Computed values

SrCuSn in P-6m2
functional: DFT (r2SCAN)
mean Bader basin volume (Sr): 20.1 Å³
mean Bader basin volume (Cu): 23.4 Å³
mean Bader basin volume (Sn): 35.5 Å³

ScTi2NiIr2Al3 in Amm2
functional: DFT (r2SCAN)
mean Bader basin volume (Sc): 10.1 Å³
mean Bader basin volume (Ti): 9.9 Å³
mean Bader basin volume (Ni): 24.8 Å³
mean Bader basin volume (Ir): 28.1 Å³
mean Bader basin volume (Al): 8.8 Å³

Ca2Rh4GeP3 in P-4m2
functional: DFT (r2SCAN)
mean Bader basin volume (Ca): 12.5 Å³
mean Bader basin volume (Rh): 18.2 Å³
mean Bader basin volume (Ge): 14.9 Å³
mean Bader basin volume (P): 16.8 Å³

Ca2SeS in P4/nmm
functional: DFT (r2SCAN)
mean Bader basin volume (Ca): 13.6 Å³
mean Bader basin volume (Se): 37.0 Å³
mean Bader basin volume (S): 34.3 Å³

Y2W2C3 in C2/m
functional: DFT (r2SCAN)
mean Bader basin volume (Y): 14.4 Å³
mean Bader basin volume (W): 17.2 Å³
mean Bader basin volume (C): 13.6 Å³

Ba2RhPd3Sn4 in P-4m2
functional: DFT (r2SCAN)
mean Bader basin volume (Ba): 26.0 Å³
mean Bader basin volume (Rh): 23.3 Å³
mean Bader basin volume (Pd): 23.9 Å³
mean Bader basin volume (Sn): 23.9 Å³

YPd2Au4 in I4/mmm
functional: DFT (r2SCAN)
mean Bader basin volume (Y): 15.0 Å³
mean Bader basin volume (Pd): 16.0 Å³
mean Bader basin volume (Au): 20.5 Å³

NaLiPd2F6 in R3
functional: DFT (r2SCAN)
mean Bader basin volume (Na): 7.9 Å³
mean Bader basin volume (Li): 3.2 Å³
mean Bader basin volume (Pd): 14.9 Å³
mean Bader basin volume (F): 14.3 Å³

NbMoTe4 in Pm
functional: r2SCAN+rVV10
mean Bader basin volume (Nb): 15.5 Å³
mean Bader basin volume (Mo): 16.7 Å³
mean Bader basin volume (Te): 31.3 Å³

Y2Au8Ga in Immm
functional: DFT (r2SCAN)
mean Bader basin volume (Y): 13.9 Å³
mean Bader basin volume (Au): 21.9 Å³
mean Bader basin volume (Ga): 12.8 Å³

C7H5Br2NO2 in P-1
functional: r2SCAN+rVV10
mean Bader basin volume (C): 9.4 Å³
mean Bader basin volume (H): 4.2 Å³
mean Bader basin volume (O): 15.0 Å³
mean Bader basin volume (N): 13.3 Å³
mean Bader basin volume (Br): 35.2 Å³

Li6Tl3In in P21/m
functional: DFT (r2SCAN)
mean Bader basin volume (Li): 4.0 Å³
mean Bader basin volume (Tl): 41.9 Å³
mean Bader basin volume (In): 44.5 Å³